Computed values

Sb8Te3 [R-3m], Nb substituting for Sb (site 2 of 4), 4.17% Nb | mBEEF | electronic density of states near the Fermi level (within about 0.4 eV): 0.327 states/eV per atom
(001) cubic Zr₂C surface, 9.3 Å thin film | r2SCAN | E_vac − E_F: 3.50 eV
HfZr4CN4 [I4mm], S substituting for N (site 2 of 4), 1 in 20 | SevenNet-0 (machine-learned potential) | substitution energy E_sub: 1.51 eV
marcasite-type RuN₂, C-on-N substitution (C_N), 25% C doping | PBEsol | electronic density of states near the Fermi level (within about 0.4 eV): 0.409 states/eV per atom
(001) ScSbO₄ surface [P2₁/c], 5.3 Å thin film | r2SCAN | ionisation energy: 7.19 eV
CoNi2Cu3Al6 [Cmmm], Cd substituting for Al (8-fold site), 16.7% Cd | HSEsol | electronic density of states near the Fermi level (within about 0.4 eV): 0.227 states/eV per atom | degree of spin polarisation around E_F: -9.50 % | total spin moment per cell: 1.097 μB | largest local magnetic moment (spin contribution): 1.282 μB
(100) GaCoMo surface [I4mm], 11.0 Å thin film | vdW-DF2 (remark: doubtful: it includes the strain energy of another functional's geometry) | surface energy: 1.88 J/m²
Co₂TiP₂ [P3̄m1] | PBEsol+SOC | electronic density of states near the Fermi level (within about 0.2 eV): 0.770 states/eV per atom
Au₃PdZr₂ [P4mm], Cd-on-Pd substitution (Cd_Pd), 1 in every 4 substituted | r2SCAN | length of lattice vector a: 3.569 Å | unit cell dimension c: 8.742 Å | avg. dopant–NN distance (10 neighbors): 2.934 Å | relative variation of the volume per atom: 1.296 %
(010) TlRbO surface [C2/m], 11.0 Å thin film | PBEsol | ionisation energy: 3.13 eV
Co2PdNi2 [R-3m], (10-11) surface, 8.8 Å film | PBEsol | electronic density of states near the Fermi level (within about 0.2 eV): 1.329 states/eV per atom | degree of spin polarisation around E_F: -70.07 % | largest local magnetic moment (spin contribution): 1.906 μB
NbW2 [P-3m1], neutral W-on-Nb antisite, 36-atom cell, Nb-rich | r2SCAN+SOC (remark: doubtful: it includes the strain energy of another functional's geometry) | formation energy E_f: 0.14 eV
LaSbO4 [C2/c], Bi substituting for La, 1 in 8 | HSE06 | substitution energy E_sub: 6.48 eV
Pd₂LaCaAs₂ [P3̄m1], neutral missing Ca atom (v_Ca), supercell of 24 atoms | PBEsol | electronic density of states near the Fermi level (within about 0.4 eV): 0.524 states/eV per atom
Al₃Sc₄N₇ [R3m], C-on-N substitution (C_N) (site 2 of 7), 14.3% C doping | HSE06 (remark: doubtful) | total spin moment per cell: 0.375 μB | largest local magnetic moment (spin contribution): 0.310 μB
Zr2IrPtSi2 [Pmn21], (100) surface, 5.8 Å film | optB88-vdW | E_vac − E_F: 4.62 eV
Ni₈CoMn₂Fe [P3̄1m] | r2SCAN | average volume per atom: 11.2 Å³ per atom
(0001) Bi₂Cs₃Cl₉ surface [P321], 9.4 Å thin film | MS0 (remark: doubtful: it includes the strain energy of another functional's geometry) | surface energy: 0.06 J/m²
SnSr₅S₆ [C2/m] | PET-MAD-S 1.6 (machine-learned potential) | Hill shear modulus: 34.21 GPa | VRH Young's modulus: 84.57 GPa | highest zone-center phonon frequency of the computed cell: 250.7 1/cm | VRH Poisson's ratio: 0.236 | longitudinal wave velocity of the polycrystalline aggregate: 5.094 km/s | v_t (polycrystal): 2.994 km/s
PtSeO₃ [P2₁/m] | LDA (remark: doubtful: it includes the strain energy of another functional's geometry) | enthalpy of formation: -0.77 eV per atom
ZrBaO₃ [I4/mcm], Hf-on-Zr substitution (Hf_Zr), 1 in every 8 substituted | GW (G₀W₀@r2SCAN) | calculated maximum gap around the Fermi energy: 4.809 eV | calculated E_LUMO − E_HOMO: 4.809 eV; vs observed: undoped ZrBaO3 (cubic perovskite, Pm-3m): band gap = 5.3 eV
ZnCo₂V₂ [P4/mbm] | BEEF-vdW | electronic density of states near the Fermi level (within about 0.2 eV): 0.783 states/eV per atom
ordered Sr₀.₈Ca₀.₂O [I4/m] | HISS | calculated energy gap: 5.67 eV
RuFe₅Ti₃Si₃ [Imm2] | HSE06 | bulk modulus: 260 GPa